Calculations on a neutral copper vacancy (site 2 of 5) in SrMgCu10 in Pmmm (supercell size: 24 atoms) with OFR2 yield a mean density of states in a window of roughly ±0.4 eV centred on EF of 0.343 states/eV per atom.
Calculations on Fe3Si in Fm-3m with r2SCAN-L yield a mean density of states in a window of roughly ±0.4 eV centred on EF of 0.791 states/eV per atom, a DOS spin polarization near EF of -6.10 % and a maximum spin magnetic moment on a single atom of 2.528 μB. As measured, it has an ordered moment of 2.3 μB (DO3, for Fe, B site, neutron diffraction).
With GGA-PBEsol, we obtain for the CaMg2P2O8(10-11) surface in P-3 (film thickness 11.5 Å) a surface energy of 0.54 J m-2.
Calculations on phosphorus replacing nitrogen (site 1 of 3) in ZrNb3CN3 in P3m1 (1 of 12 replaced) with GGA-PBEsol yield a mean density of states in a window of roughly ±0.4 eV centred on EF of 0.385 states/eV per atom.